Simulation summary

interstitial hydrogen in amorphous indium tin oxide (In:Sn = 9:1), Fermi level at the conduction band minimum, against ½H2
functional: HSE
remark: a learned potential made the glass; the activation energy is too high, to judge by measurements on In-Ga-Zn oxides
standard deviation over samples of the lowest formation energy plus long-range migration barrier (charge +1): 0.12 eV